Calculated properties

With LDA, we obtain for the (1 0 0) TaSiAs surface in P4/nmm (d_slab = 10.4 Å) a density of electronic states g(E) within roughly 0.2 eV on either side of the Fermi level of 0.461 states/eV per atom.

Calculations on Pb substituting for Bi (next to 1 Se and 5 Te) in BiSbSeTe2 in P1 (1 in 6) with PBE+D3(BJ) yield a ΔE_sub of 0.1 eV.

With r2SCAN, we obtain for the (1 1 0) LiLu2Pt surface in Fm-3m (d_slab = 9.6 Å) a density of electronic states g(E) within roughly 0.2 eV on either side of the Fermi level of 0.888 states/eV per atom.

Calculations on a two-dimensional structure of ordered Sn0.5Si0.5STe in Pm (2-layer-thick film) with PBE+D3(BJ) yield a theoretical Eg of 0.0 eV.

Calculations on the (0 1 0) chromium difluoride surface in P21/c (d_slab = 9.3 Å) with PBE+U yield a CBM depth below vacuum of 4.1 eV.

Calculations on AgBiOCl2 in Cmcm with LDA yield a theoretical Eg of 0.8 eV.

With optB86b-vdW+U, we obtain for a neutral Ti-on-Ca antisite (TiCa) in cubic calcium titanium oxide in Pm-3m (periodic cell with 40 atoms) a largest atomic spin magnetic moment of 1.712 μ_B.

Calculations on ordered Si0.5Ge0.5O2 in Cmmm with optB88-vdW yield an average volume per atom of 9 A^3/atom.